| Crystal | Space group | Case | Method | a-axis length [Å] | Average bond length at the dopant site (4 nearest neighbors) [Å] | ΔV_atom/V_atom [%] |
|---|---|---|---|---|---|---|
| 3C-SiC | F-43m | P substituting for Si, 1 in 16 | PBE | 4.367 | 1.829 | -0.830 |